Simulation summary

With LAK + defect scattering theory, we obtain for Al-site Cl in intermetallic AuAl (space group P2_1/m) (the 2e Al site whose nearest neighbor is Au at 2.59 Å, cell with β = 92°) (remark: not checked against measurements; may depend on the cell's size) a Δρ0,avg/c in the dilute limit of 36.2 μΩ cm per at.%. Calculations on a cubic-derived (Fm-3m) ZrO2 (110) film with 8 layers of metal ions and vacuum on both sides (each surface carrying 2 added H2O per 36 Å²) with one-shot HSE06 on r2SCAN+rVV10 orbitals and geometries (remark: the same calculation in r2SCAN+rVV10 missed its lab check; the film left that phase as it relaxed, and what it became depends on the search; rough, as the bare film leaves this phase) yield a ΔE_ads per H2O vs. the bare slab (exothermic if negative) of -1.604 eV. With rev-vdW-DF2//r2SCAN+rVV10, we obtain for the reaction [C5H7O2]* + HfCp(NMe2)3 → NMe2* + [C5H7O2]Hf(C5H5)(NMe2)2* (HfCp(NMe2)3 = (cyclopentadienyl)tris(dimethylamido)hafnium) at a full inhibitor layer of acetylacetone (enol) (bound by Hacac → C5H7O2* + ½ H2; 2.7 per nm²), less one molecule per cell, on clean (111) surface of copper (1.48 nm² supercell) (remark: not checked against measurements; a product has no bond to the surface, and might desorb) an energy change of reaction from isolated reactants to adsorbed products of -1.49 eV. Calculations on Al2Lu (space group Fd-3m) (0.2 at.% excess Al) with PBEsol + transition-state theory with r2SCAN vibrations (remark: the same calculation in r2SCAN missed its lab check on diffusion in compounds; a lower path may exist) yield a -d ln D/d(1/kBT) at 300 °C, D being the net-transport (not tracer) diffusivity of Lu of 1.90 eV, a log10 of the mass-transport (non-tracer) diffusion coefficient of Lu in cm²/s at 100 °C of -30.1, a log10 of the mass-transport (non-tracer) diffusion coefficient of Lu in cm²/s at 300 °C of -21.2 and a log10 of the mass-transport (non-tracer) diffusion coefficient of Lu in cm²/s at 400 °C of -18.7. With r2SCAN+rVV10//rev-vdW-DF2, we obtain for the dissociation step *CHCHCHCHC → *CHCHCH + *CHC on the (110) facet of IrAl terminated by both Al and Ir (remark: the same calculation in rev-vdW-DF2 missed its lab check) an Ea from the adsorbed reactant of 1.02 eV. Calculations on electron-impact dissociative attachment of SbS2 gas forming SbS and S⁻ with ωB97M-V//ωB97X-D3(BJ) (remark: not checked against measurements) yield a minimum energy thermochemically required for the reaction at 0 K of 0.21 eV. Calculations on substitutional Mn on the In site at the (10-10) IDB* in indium nitride (InN) (space group P6_3mc) (defect charge of -1) with DFT-r2SCAN (remark: the charge may not stay on the guest) yield a local magnetic moment on Mn in the site adjacent to the fault plane of 4.16 μ_B and a μ(Mn) far from the fault of 4.20 μ_B. Calculations on an O vacancy with added 2 H near the interface of orthorhombic Hf0.5Zr0.5O2(100) on amorphous SiO2 (0.3 Å from interface 1, on the orthorhombic Hf0.5Zr0.5O2 side) with DFT-HSE06 (remark: one site in one model; this method missed its lab check) yield a one third of the trace of the 91Zr hyperfine tensor A, atom with the most spin, charge state -1 of 63.5 MHz. In the lab, Al (Fm-3m) shows a work function of 4.24 eV (298 K, contact potential difference). Calculations on the (557) surface plane of Al (space group Fm-3m) (unreconstructed (111) vicinal) with LDA on rescaled PBEsol geometries (remark: not checked against measurements) yield a work function of 4.3 eV. Calculations on SOCl2 on the bare RuAl(110) surface (molecular adsorption, coverage 1.00 nm⁻²) with r2SCAN+rVV10 (remark: partly dissociated, with a bond stretched by over 18%; at best metastable, as a reacted form is lower in r2SCAN+rVV10) yield a shortest bond from adsorbate S to surface Al of 2.57 angstrom, a shortest bond from adsorbate Cl to surface Ru of 2.37 angstrom, a shortest bond from adsorbate O to surface Ru of 2.09 angstrom, a largest change in S-Cl bond length on adsorption of 0.482 angstrom and a largest change in S-O bond length on adsorption of 0.101 angstrom. With r2SCAN with semicore states, we obtain for an O atom (bonded to 2 In, 1 Ga and 1 Zn at 1.90 to 2.25 Å) in amorphous 1:1:2 indium-gallium-zinc oxide (defect-free, melt-quenched sample 1) (remark: such values missed their lab check; a learned potential made the glass) a NQCC C_Q for ¹⁷O of 4.06 MHz. With RPBE-D3//r2SCAN+rVV10, we obtain for TiCl4/Ge(100)-(2×1)-Cl (one Cl bonded to each dimer atom) (molecular adsorption, coverage 0.78 nm⁻²) (remark: not checked against measurements) an Ead (negative values indicate attraction to the surface) of -0.28 eV.